First-principles data

At the PET-MAD-S 1.6 (machine-learned potential) level, a sheet of Bi2Sb2As3Br3 (Cm) (1 layer) (remark: doubtful: it includes the strain energy of another functional's geometry) shows a formation energy of -0.22 eV per atom. According to SevenNet-0 (machine-learned potential), ordered Hg0.2Mg0.8Te (I-4, No. 82) has a formation energy of -0.75 eV per atom.